Simulation summary

## hydroxylated (101) face of α-cristobalite SiO2 with 4.9 OH nm⁻² present as single silanols, band of the O-H stretch of weakly hydrogen-bonded OH bonded to Si (the lower in wavenumber of 2 such; one mode per cell) at the reacting site before the step Mg-O-H* + Hf(NMe2)4 → Mg-O-Hf(NMe2)3* + HNMe2 (earlier: MgCp2 binds at O-H and loses Cp as CpH, then H2O replaces the grafted group's Cp with OH, releasing CpH), simulation cell of 1.6 nm²
PBEsol results
remark: not checked against measurements; other bonds also changed, which the equation doesn't show; rough, from few k-points
in-plane IR intensity per cell (x + y): 790 km/mol